Simulation summary

| compound | symmetry | theory | result |
|---|---|---|---|
| ScNiIrSi3 | I4/mmm | r2SCAN | resistivity times mean free path along worst axis 29.2 ×10⁻¹⁶ Ω m² |
| MgRh2RuO6 | R3 | r2SCAN | hole mass (in the ab plane) 7.6 m_e; hole mass (along c) 2.7 m_e |